First-principles data

Within r²SCAN, the Fe-Ga compound Fe2Ga (space group P-3m1) is found to have a net magnetization of 1.66 Bohr magnetons per atom.

Within r2SCANh, NaDyCu6O8 (sodium dysprosium copper oxide) (space group Pm-3) (remark: 4f moments left out) is found to have a net magnetization of 0.00 Bohr magnetons per atom.

Within r2SCAN+D4, Ra5Hg4Sb2 (radium mercury antimonide) (space group P-3m1) (remark: the magnetic order is undecided) is found to have a net magnetization of 0.06 Bohr magnetons per atom.

Bi2Ge3Te6 (space group R3m) was studied in optB86b-vdW, where its net magnetization equals 0.00 Bohr magnetons per atom.

NiIr2Ge6 (nickel iridium germanide) (space group P-3m1) was studied in r²SCAN, where its net magnetization equals 0.00 Bohr magnetons per atom.

Within r²SCAN, CaNiSn2 (space group Cmcm) is found to have a net magnetization of 0.00 Bohr magnetons per atom.

Y3Ge4 (space group Cmcm) was studied in r2SCAN+rVV10, where its net magnetization equals 0.00 Bohr magnetons per atom.

Within HSE06+D3, monoclinic GaTe (space group C2/m) is found to have a net magnetization of 0.00 Bohr magnetons per atom.

Within r2SCAN+rVV10, Cd4(OH)S3Cl (space group P2_1/m) is found to have a net magnetization of 0.00 Bohr magnetons per atom.

Within r²SCAN, the Ca-Re-Ru compound CaRe8Ru47 (space group P-6m2) is found to have a net magnetization of 0.00 Bohr magnetons per atom.

Within r²SCAN, Ti2Ru4SnGe (titanium ruthenium tin germanide) (space group I4_1/amd) is found to have a net magnetization of 0.00 Bohr magnetons per atom.

Within r2SCAN+rVV10, In2AlSb3 (space group P42/mnm) is found to have a net magnetization of 0.00 Bohr magnetons per atom.

Sc7Hg2B12 (space group P-3m1) was studied in GGA-PBEsol, where its net magnetization equals 0.00 Bohr magnetons per atom.

KTaTeO6 (space group P4_1) was studied in HSE, where its net magnetization equals 0.00 Bohr magnetons per atom.

LiPrCo26Ni14Al4B12 (space group R3m) was studied in r²SCAN (remark: 4f moments left out), where its net magnetization equals 0.68 Bohr magnetons per atom.

Within r2SCAN+rVV10, Co3SbAs2 (space group Pnma) is found to have a net magnetization of 0.19 Bohr magnetons per atom.